Simulation summary

1. GaS (space group #194): rev-vdW-DF2 enthalpy of formation -0.48 eV/atom [expt.: GaS (hexagonal, P63/mmc): formation enthalpy = -209.2 kJ/mol (298 K)]